Calculated properties

Task: estimate the r²SCAN result for monoclinic Mo₃V₂Nb₂ (space group #12).
Answer: C_abs/V of a small sphere in water (400–700 nm) 11 μm²/μm³ and C_abs/V of a small sphere in water (700–1350 nm) 3.5 μm²/μm³

Task: estimate the r²SCAN result for monoclinic PdY₆Se₃S₂ (space group #12).
Answer: reflectance at 450 nm 19 %, reflectance at 550 nm 36 %, reflectance at 633 nm 53 % and reflectance at 650 nm 56 %

Task: estimate the r²SCAN result for rhombohedral Zr₃PbRb₂O₈ (space group #160).
Answer: nearest-neighbour bond length d(Zr–O) 2.03 Å, nearest-neighbour bond length d(Pb–O) 2.23 Å and nearest-neighbour bond length d(Rb–O) 2.69 Å

Q: What does r2SCAN+rVV10 give for rhombohedral RhPtTe₃ (space group #166)?
A: The C_abs/V of a small sphere in water (400–700 nm) is 16 μm²/μm³ and the C_abs/V of a small sphere in water (700–1350 nm) is 6.2 μm²/μm³.

Q: What does r²SCAN give for tetragonal AuRhFe₂ (space group #123)?
A: The average interband contribution to Im(ε) in the 800–2500 nm range is 23.

Q: What does r²SCAN give for orthorhombic Zr₂ScN₂ (space group #71)?
A: The resistivity–mean free path product along the worst axis is 13.5 ×10⁻¹⁶ Ω m².

Q: What does r²SCAN give for trigonal Mo₂ZnBaO₈ (space group #164)?
A: The number of 2p electrons per oxygen atom in filled states is 4.9 and the occupied O 2p band center relative to the valence band maximum is -1.87 eV.

Q: What does r²SCAN give for tetragonal Bi₂RuTi₄ (space group #140)?
A: The calculated energy gap is 0.00 eV.

Q: What does r²SCAN give for tetragonal InMoV₂ (space group #123)?
A: The C_abs/V of a small sphere in water (400–700 nm) is 7.9 μm²/μm³ and the C_abs/V of a small sphere in water (700–1350 nm) is 3.1 μm²/μm³.

Q: What does r2SCAN+rVV10 give for rhombohedral NdCsTe₂ (space group #166)?
A: The average QTAIM atomic volume of Cs is 40.5 Å³, the average QTAIM atomic volume of Nd is 21.8 Å³ and the average QTAIM atomic volume of Te is 51.0 Å³.

Task: estimate the r2SCAN+rVV10 result for orthorhombic Sr₃GeSe₄ (space group #25).
Answer: pressure coefficient of the band gap dE_g/dP -20.9 meV/GPa, calculated band gap volume deformation potential 0.95 eV, calculated a_V (lowest direct gap) 1.11 eV and K 45.6 GPa

Q: What does HSE give for monoclinic Co₂Pm₅O₁₂ (space group #12) (remark: 4f levels left out)?
A: The calculated energy gap is 0.58 eV.